Calculated properties

According to vdW-DF-cx, Pd3AgCu2 intermetallic [P-3m1] ([11-20], [0001] shear strain component = +1.2%) has a density of states N(E) averaged over approximately EF ± 0.2 eV of 0.473 states/eV per atom.
According to DFT-PBEsol, tantalum cobalt silicide (TaCoSi) [F-43m] has a V/N of 14.4 Å³ per atom.
At the DFT-PBEsol level, Mg3Y3PtSi2 [P-62m] shows a room-temperature resistivity of 44.8 μΩ-cm.
At the WC level, zirconium platinum silicide (ZrPt6Si4) [P-6m2] (remark: doubtful: the average over energy may be far from the value at the Fermi level itself, and can even change the other way) shows a density of states N(E) averaged over approximately EF ± 0.4 eV of 0.350 states/eV per atom.
At the DFT-r2SCAN level, Ca2PtAu intermetallic [P4/mmm] shows a density of 8.826 g/cm^3 and an average nearest-neighbor distance of 3.040 angstrom.
According to BEEF-vdW, CoAgTe4 [P2/m] (at 1 GPa) has a density of states N(E) averaged over approximately EF ± 0.2 eV of 0.592 states/eV per atom.
According to DFT-r2SCAN, RhCu3 intermetallic [Pmmm] (fixed AuCu3 cell) has a DOS spin polarization near EF of -38.39 % and a maximum atom-resolved spin moment of 0.629 Bohr magnetons.
According to PET-OMat-S (machine-learned potential), Ir6Cd3Al2Ga intermetallic [Cmmm] has a transverse acoustic velocity vT in polycrystalline form of 2.405 km s⁻¹ and a Debye temperature (elastic) of 320.9 K.
At the MS0 level, ordered Ta0.5Nb0.5Au [P4/mmm] (remark: doubtful) shows a density of states N(E) averaged over approximately EF ± 0.2 eV of 0.628 states/eV per atom and a Fermi velocity averaged over the Fermi surface of 5.054 10⁵ m/s.
At the optB88-vdW+U level, magnesium vanadium iodide (MgVI4) [R-3m] (uniaxially strained by +1.2% along [11-20]) shows a net spin moment of 0.50 μB per atom.
According to OFR2, calcium lutetium oxide (CaLu2O4) [Cmcm] has a theoretical smallest direct gap of 3.212 eV.
According to DFT-HSE06, zirconium tin nitride (Zr2SnN) [R3m] has a density of states N(E) averaged over approximately EF ± 0.2 eV of 0.310 states/eV per atom and a Fermi velocity averaged over the Fermi surface of 7.593 10⁵ m/s.
At the r2SCAN+D3(BJ) level, Ca2AlF8 [C2/m] shows a theoretical band gap Eg of 0.00 eV.
According to rSCAN, LiTiRhPb intermetallic [F-43m] has a theoretical smallest direct gap of 1.493 eV.
At the DFT-HSE06 level, SrRu2Ga3 intermetallic [P6/mmm] shows a formation energy from the elements of -0.37 eV per atom.
At the r2SCAN+D3(BJ) level, TaPt2S3Se3 [Cm] shows a density of states N(E) averaged over approximately EF ± 0.4 eV of 0.414 states/eV per atom.
According to DFT-PBEsol, In6ZnGeN8 [P-42m] has a VRH shear modulus G of 58.39 GPa, a VRH Young's modulus of 154.1 GPa, an elastic tensor component C11 of 188.0 GPa, an elastic tensor component C12 of 120.7 GPa, an elastic tensor component C13 of 119.8 GPa and an elastic tensor component C33 of 184.0 GPa.
At the DFT-HSE06 level, TiGeP2O [Cc] shows a theoretical band gap Eg of 1.38 eV.
At the DFT-HSE06 level, BAl6P6As [R3m] (remark: without LO-TO splitting) shows a top zone-centre optical mode of 728 cm⁻¹.
At the PET-OMat-S (machine-learned potential) level, platinum gold nickel silicide (PtAuNi2Si2) [P3m1] shows a formation energy from the elements of -0.31 eV per atom.
According to DFT (LDA), lithium thallium zirconium fluoride (LiTlZrF6) [P312] has an electron band mass of 1.46 mₑ.
According to DFT-r2SCAN, Li2NbSbO6 [R-3] (remark: without LO-TO splitting) has a top zone-centre optical mode of 847 cm⁻¹.
At the DFT-HSE06 level, CaGeN [P4/nmm] (ε = +3% along [001], all other strain components zero) shows a density of states N(E) averaged over approximately EF ± 0.2 eV of 0.148 states/eV per atom, an E_strain of 11.27 meV per atom and a uniaxial stress σ (positive in tension) of 7.178 GPa.
According to HSE06+D3(BJ), TiSnPtS6 [P3m1] (+3.6% shear strain between [1-100] and [11-20]) has a theoretical band gap Eg of 0.73 eV.